Crystal	Space group	Theory	Remark	Formation energy [eV per atom]
Ag3Au2CuSn6	R-3	DFT (r2SCAN)	-	-0.01
InAlO3	Cm	DFT (PBEsol)	-	-2.26
Sn3GeS7Se	P3m1	PET-OMAD-S+D3(BJ) (machine-learned potential)	-	-0.50
BiSc3SeTe5	Cm	PET-OMAD-S+D3(BJ) (machine-learned potential)	-	-0.90
YSc2In2N5	I4mm	vdW-DF-C09	doubtful: it includes the strain energy of another functional's geometry	-1.38
Sn4GeCSi10	Pm	SCAN	doubtful: it includes the strain energy of another functional's geometry	0.24
Rh3Se8	R-3	DFT (PBEsol)	-	-0.44
Sc2InGaO6	R3	MS2	doubtful: it includes the strain energy of another functional's geometry	-2.77